DFT results

Crystal	Space group	Theory	Remark	Highest phonon wavenumber at q = 0 (without LO–TO splitting) [1/cm]
In3PAsSb	P3m1	PET-OMAD-S (machine-learned potential)	without LO-TO splitting	301